Simulation summary

1. diamond cubic Si [Fd-3m], Pt on Si's site next to Sn on Si's site, charge +1, spin 1/2, about Cs symmetry, nucleus: Si with 4 Si at 2.34 to 2.36 Å, 6.14 Å from the atom with the most spin, mean of 2 alike: r2SCAN on HSE06 geometries (remark: the isotropic part lacks core polarization) ²⁹Si a_iso -24.1 MHz, ²⁹Si anisotropic hyperfine parameter b (with A∥ = a + 2b) -5.08 MHz
2. β-silicon nitride, mercury substitutional on silicon (Hg(Si)), charge -1, spin 1/2, about Cs symmetry, nucleus: Si with 4 N at 1.66 to 1.75 Å, 4.17 Å from the atom with the most spin, mean of 2 alike: r2SCAN on HSE06 geometries (remark: the isotropic part lacks core polarization) ²⁹Si a_iso 3.09 MHz, ²⁹Si anisotropic hyperfine parameter b (with A∥ = a + 2b) -0.64 MHz
3. quartz (silica) [P3221], vacancy–sulfur complex (Va(O)–S(O)), charge -1, spin 1/2, about C1 symmetry, nucleus: Si with 4 O at 1.58 to 1.62 Å, 5.18 Å from the atom with the most spin: r2SCAN on HSE06 geometries (remark: a lower, rearranged state exists; the isotropic part lacks core polarization) ²⁹Si a_iso -18.5 MHz, ²⁹Si anisotropic hyperfine parameter b (with A∥ = a + 2b) -1.32 MHz
4. zinc-blende silicon carbide, native silicon interstitial (Si(i)), 3C polytype, charge +3, spin 1/2, about C3v symmetry, nucleus: Si with 4 C at 1.82 to 1.83 Å and 6 Si at 2.38 to 2.40 Å, part of the defect and with the most spin: PBEsol on HSE06 geometries (remark: the cell is far too small for this state; the isotropic part lacks core polarization) ²⁹Si a_iso -2.15 MHz, ²⁹Si anisotropic hyperfine parameter b (with A∥ = a + 2b) -1.95 MHz
5. Si2N2O [Cmc21], Cr on Si's site, charge 0, spin 1, about C1 symmetry, nucleus: Si with 1 O at 1.62 Å and 3 N at 1.71 to 1.73 Å, 2.98 Å from the atom with the most spin, mean of 3 alike: PBEsol on HSE06 geometries (remark: the isotropic part lacks core polarization) ²⁹Si a_iso -13.5 MHz, ²⁹Si anisotropic hyperfine parameter b (with A∥ = a + 2b) -1.05 MHz
6. zinc-blende Si0.5Ge0.5 [F-43m], manganese at an interstitial site (Mn(i)), an ordered alloy, charge +1, spin 2, about C3v symmetry, nucleus: Si with 1 Mn at 2.40 Å and 4 Ge at 2.40 to 2.47 Å, 2.4 Å from the atom with the most spin: PBEsol on HSE06 geometries (remark: the isotropic part lacks core polarization) ²⁹Si a_iso 16.6 MHz, ²⁹Si anisotropic hyperfine parameter b (with A∥ = a + 2b) 1.22 MHz
7. zircon-type hafnium silicate, fluorine–aluminum complex (F(O)–Al(Si)), charge -1, spin 1/2, about Cs symmetry, nucleus: Si with 4 O at 1.60 to 1.63 Å, 3.6 Å from the atom with the most spin: DD-PBE0 on HSE06 geometries (remark: this charge is never the stable one; the isotropic part lacks core polarization) ²⁹Si a_iso -0.47 MHz, ²⁹Si anisotropic hyperfine parameter b (with A∥ = a + 2b) -1.03 MHz